crystal & space group & system & method & mean Sb 3d5/2 core-level binding energy from core-hole calculations [eV] & range of Sb 3d5/2 core-level binding energies across sites [eV] \\
\hline
SbBr$_4$ & P$\bar{4}$3m, #215 & element: Sb & r2SCAN, with a core hole & 528.81 & 0.00 \\